CoNiCu [P4mm], neutral Co-on-Ni antisite (next to 4 Cu and 8 Ni), 54-atom cell
functional: BEEF-vdW
density of states within about 0.4 eV of the Fermi level: 1.137 states/eV per atom
spin polarisation near the Fermi level: -65.76 %
largest spin moment on one atom: 1.736 μB

VZn2Ga [P4/mmm]
functional: r²SCAN
density of states within about 0.4 eV of the Fermi level: 0.326 states/eV per atom

NiAuAgIn2 [P3m1], neutral vacancy on the In sublattice (V_In) (next to 3 Ag, 3 Au, 3 In and 2 Ni), 30-atom cell
functional: r²SCAN
density of states within about 0.4 eV of the Fermi level: 0.483 states/eV per atom

Au2As4OF23 [P1]
functional: HSE06+D3(BJ)
density of states within about 0.4 eV of the Fermi level: 0.093 states/eV per atom

Fe2Co2PtNi3 [Pmm2], neutral vacancy on the Fe sublattice (V_Fe) (next to 6 Co and 6 Ni), 32-atom cell
functional: PBEsol
density of states within about 0.4 eV of the Fermi level: 0.967 states/eV per atom
spin polarisation near the Fermi level: -47.73 %
net spin moment of the cell: 42.15 μB
largest spin moment on one atom: 2.901 μB

AuAg4Ga [Amm2]
functional: PBEsol
density of states within about 0.4 eV of the Fermi level: 0.263 states/eV per atom

V9Te7Se [P1]
functional: r²SCAN
remark: doubtful: the cells may differ in a second way, such as a distortion that only some of them made, so their differences needn't come from the stated change
density of states within about 0.4 eV of the Fermi level: 0.621 states/eV per atom

V2Au [Fmmm]
functional: TPSS
density of states within about 0.4 eV of the Fermi level: 0.886 states/eV per atom

YSi3 [I4/mmm]
functional: HSEsol
density of states within about 0.4 eV of the Fermi level: 0.297 states/eV per atom

Ca5Mg [P-6m2], neutral vacancy on the Ca sublattice (V_Ca) (site 2 of 3), 24-atom cell
functional: r2SCAN+D3(BJ)
density of states within about 0.4 eV of the Fermi level: 1.082 states/eV per atom

Ru3RhAl4 [I4/mmm], neutral vacancy on the Rh sublattice (V_Rh), 40-atom cell
functional: MVS
density of states within about 0.4 eV of the Fermi level: 0.572 states/eV per atom

Y2CoIn8 [Cmmm], Hf substitutional on Y (Hf_Y), 1 in 6
functional: HSE06
density of states within about 0.4 eV of the Fermi level: 0.329 states/eV per atom

Nb3CN2 [R32], Hf substituting for Nb (site 1 of 2), 1 in 24
functional: r²SCAN
density of states within about 0.4 eV of the Fermi level: 0.353 states/eV per atom

Au8Cu3 [C2/m], neutral vacancy on the Au sublattice (V_Au) (site 4 of 4), 33-atom cell
functional: r²SCAN
density of states within about 0.4 eV of the Fermi level: 0.286 states/eV per atom

θ-Al2Cu, Mg substitutional on Cu (Mg_Cu), 25% Mg
functional: r²SCAN
density of states within about 0.4 eV of the Fermi level: 0.294 states/eV per atom

Pt2CuAl [P4/mmm], Si substituting for Al, 25% Si
functional: LDA+SOC
density of states within about 0.4 eV of the Fermi level: 0.234 states/eV per atom

Ti3Cu2AgS8 [R-3m]
functional: r²SCAN
density of states within about 0.4 eV of the Fermi level: 0.369 states/eV per atom
shear modulus (Hill average): 25.82 GPa
Young's modulus (Hill average): 70.63 GPa
elastic constant C11: 144.6 GPa
elastic constant C12: 61.14 GPa
elastic constant C13: 62.45 GPa

Hf2TiPt2Ni2As4 [Pm], Co substitutional on Ni (Co_Ni) (9-fold site), 1 in 6
functional: r²SCAN
density of states within about 0.4 eV of the Fermi level: 0.328 states/eV per atom

TiPt6In [P4/mmm], neutral vacancy on the Ti sublattice (V_Ti), 32-atom cell
functional: vdW-DF2
density of states within about 0.4 eV of the Fermi level: 0.643 states/eV per atom

TaTi3Si2Ge2 [Pmm2]
functional: LDA
density of states within about 0.4 eV of the Fermi level: 0.595 states/eV per atom

Co7Si [Fm-3m], Sb substitutional on Si (Sb_Si), 1 in 4
functional: PBEsol
density of states within about 0.4 eV of the Fermi level: 1.316 states/eV per atom
spin polarisation near the Fermi level: -44.19 %
largest spin moment on one atom: 1.594 μB

HfTiMoSi6 [P2], neutral antisite Si on the Ti sublattice (Si_Ti), 36-atom cell
functional: PBEsol
density of states within about 0.4 eV of the Fermi level: 0.327 states/eV per atom

Y6VO12 [R-3], neutral vacancy on the O sublattice (v_O) (next to 4 Y), 38-atom cell
functional: r²SCAN
remark: doubtful: the cell isn't fully relaxed
density of states within about 0.4 eV of the Fermi level: 0.000 states/eV per atom
net spin moment of the cell: 0.000 μB
largest spin moment on one atom: 0.000 μB

Y2Pd5Cu5 [Pmmm], Sr substitutional on Y (Sr_Y) (18-fold site), 1 in 4
functional: HSE06
density of states within about 0.4 eV of the Fermi level: 0.246 states/eV per atom

TaSn2 [P3_112]
functional: HISS
density of states within about 0.4 eV of the Fermi level: 0.323 states/eV per atom

CaMgSn6 [P4/mmm], Hf substitutional on Ca (Hf_Ca), 1 in 4
functional: PBEsol
density of states within about 0.4 eV of the Fermi level: 0.465 states/eV per atom

Ta3Nb8 [C2/m]
functional: r²SCAN
density of states within about 0.4 eV of the Fermi level: 1.354 states/eV per atom

Fe6Co5Pt [P-3m1]
functional: PBEsol
density of states within about 0.4 eV of the Fermi level: 0.942 states/eV per atom
spin polarisation near the Fermi level: -67.67 %
largest spin moment on one atom: 2.794 μB

Cu2InSe2S [Cc]
functional: r2SCAN+SOC
density of states within about 0.4 eV of the Fermi level: 0.484 states/eV per atom

Cu6GaO8 [I4/mmm], Co substitutional on Cu (Co_Cu), 1 in 12
functional: r2SCAN+rVV10
remark: doubtful: the cells may be in different spin or electronic states, so their differences needn't come from the stated change
density of states within about 0.4 eV of the Fermi level: 0.197 states/eV per atom

InGaAsSb [P4mm], Si substitutional on As (Si_As), 1 in 8
functional: PBEsol
density of states within about 0.4 eV of the Fermi level: 0.408 states/eV per atom

Ti2Ni [Cmcm]
functional: HSE06
density of states within about 0.4 eV of the Fermi level: 0.588 states/eV per atom